r2SCAN+rVV10 predicts that GdYCBr2 (P3m1) has a 4p orbital population per Br atom (occupied states) of 5.3 and an occupied Br 4p band centre relative to the VBM of -3.23 eV.

r2SCAN+U+rVV10 predicts that lizardite-type Co3Si2O5(OH)4 (P31m) has a 2p orbital population per O atom (occupied states) of 5.2 and an occupied O 2p band centre relative to the VBM of -4.66 eV.

r2SCAN+U+rVV10 predicts that CsPb2VI8 (P-1) has a 5p orbital population per Cs atom (occupied states) of 6.0, an occupied Cs 5p band centre relative to the VBM of -7.63 eV, a 6s orbital population per Pb atom (occupied states) of 2.0, an occupied Pb 6s band centre relative to the VBM of -7.06 eV, a 6p orbital population per Pb atom (occupied states) of 1.6 and a 3d orbital population per V atom (occupied states) of 3.5.

DFT-r2SCAN predicts that SnGeO3 (R-3) has a 4p orbital population per Ge atom (occupied states) of 1.0, an occupied Ge 4p band centre relative to the VBM of -5.85 eV, a 2p orbital population per O atom (occupied states) of 5.0 and an occupied O 2p band centre relative to the VBM of -4.27 eV.

r2SCAN+rVV10 gives C9H14Br4 (P-1) a 2p orbital population per C atom (occupied states) of 3.2, a 1s orbital population per H atom (occupied states) of 0.7, an occupied H 1s band centre relative to the VBM of -4.16 eV, a 4p orbital population per Br atom (occupied states) of 5.1 and an occupied Br 4p band centre relative to the VBM of -1.38 eV.

DFT-r2SCAN gives Hf2NiRhCu2Al2 (P-4m2) a 3d orbital population per Cu atom (occupied states) of 9.7, a centroid of the occupied Cu 3d PDOS (E_F = 0) of -3.67 eV, a 3p orbital population per Al atom (occupied states) of 2.6 and a centroid of the occupied Al 3p PDOS (E_F = 0) of -3.32 eV.

DFT-r2SCAN gives LaPt4In4 (P63/mmc) a 5s orbital population per In atom (occupied states) of 1.1, a centroid of the occupied In 5s PDOS (E_F = 0) of -6.14 eV, a 5p orbital population per In atom (occupied states) of 2.0 and a centroid of the occupied In 5p PDOS (E_F = 0) of -3.74 eV.

DFT-r2SCAN predicts that SrAu2ZnGa2 (P-3m1) has a 5d orbital population per Au atom (occupied states) of 9.6, a centroid of the occupied Au 5d PDOS (E_F = 0) of -5.30 eV, a 3d orbital population per Zn atom (occupied states) of 10, a centroid of the occupied Zn 3d PDOS (E_F = 0) of -7.82 eV, a 4s orbital population per Ga atom (occupied states) of 1.5 and a centroid of the occupied Ga 4s PDOS (E_F = 0) of -6.50 eV.

r2SCAN+rVV10 predicts that CsKCdCl4 (P21/m) has a 3p orbital population per Cl atom (occupied states) of 5.7 and an occupied Cl 3p band centre relative to the VBM of -1.05 eV.

DFT-r2SCAN gives Ta5Al2Sn (Fmmm) a 5d orbital population per Ta atom (occupied states) of 4.1, a centroid of the occupied Ta 5d PDOS (E_F = 0) of -2.12 eV, a 3p orbital population per Al atom (occupied states) of 2.4, a centroid of the occupied Al 3p PDOS (E_F = 0) of -3.10 eV, a 5s orbital population per Sn atom (occupied states) of 1.2 and a centroid of the occupied Sn 5s PDOS (E_F = 0) of -8.63 eV.

DFT-r2SCAN gives Sc3Au4Zn2Ga2 (P-3m1) a 4s orbital population per Ga atom (occupied states) of 1.3, a centroid of the occupied Ga 4s PDOS (E_F = 0) of -7.00 eV, a 4p orbital population per Ga atom (occupied states) of 2.8 and a centroid of the occupied Ga 4p PDOS (E_F = 0) of -3.15 eV.

DFT-r2SCAN gives KCuPaS4 (P21/m) a 3p orbital population per K atom (occupied states) of 6.0, a centroid of the occupied K 3p PDOS (E_F = 0) of -13.83 eV, a 3d orbital population per Cu atom (occupied states) of 9.5, a centroid of the occupied Cu 3d PDOS (E_F = 0) of -2.87 eV, a 6d orbital population per Pa atom (occupied states) of 2.7 and a 5f orbital population per Pa atom (occupied states) of 1.7.

DFT-r2SCAN predicts that Y2AgO4 (I4/mmm) has a 4d orbital population per Y atom (occupied states) of 1.2, a centroid of the occupied Y 4d PDOS (E_F = 0) of -3.88 eV, a 4d orbital population per Ag atom (occupied states) of 9.3, a centroid of the occupied Ag 4d PDOS (E_F = 0) of -4.75 eV, a 2p orbital population per O atom (occupied states) of 5.0 and a centroid of the occupied O 2p PDOS (E_F = 0) of -3.46 eV.

DFT-r2SCAN predicts that Sc2PdGa8 (P4/mmm) has a 3d orbital population per Sc atom (occupied states) of 2.1, a centroid of the occupied Sc 3d PDOS (E_F = 0) of -2.42 eV, a 4d orbital population per Pd atom (occupied states) of 9.2, a centroid of the occupied Pd 4d PDOS (E_F = 0) of -4.62 eV, a 4s orbital population per Ga atom (occupied states) of 1.1 and a centroid of the occupied Ga 4s PDOS (E_F = 0) of -6.66 eV.

DFT-r2SCAN gives SrLaAg4 (Immm) a 5d orbital population per La atom (occupied states) of 2.3, a centroid of the occupied La 5d PDOS (E_F = 0) of -2.02 eV, a 4f orbital population per La atom (occupied states) of 0.1, a centroid of the occupied La 4f PDOS (E_F = 0) of -1.92 eV, a 4d orbital population per Ag atom (occupied states) of 9.8 and a centroid of the occupied Ag 4d PDOS (E_F = 0) of -5.05 eV.

DFT-r2SCAN gives Sr4Pt3Si (Pmm2) a 5d orbital population per Pt atom (occupied states) of 9.4, a centroid of the occupied Pt 5d PDOS (E_F = 0) of -2.80 eV, a 3p orbital population per Si atom (occupied states) of 3.6 and a centroid of the occupied Si 3p PDOS (E_F = 0) of -2.32 eV.